rhombohedral ordered Ba₀.₅Sr₀.₅TlI₃ in R3, rhombohedral, tellurium incorporated on the iodine sublattice (site 1 of 2), Te doping level: 8.33% by DFT-PBEsol (remark: doubtful: the moment doesn't fit the electron count, so bands are partly filled on this k-mesh) => calculated max. energy gap near EF 2.454 eV, calculated energy of the lowest unoccupied state relative to the highest occupied state 0.000 eV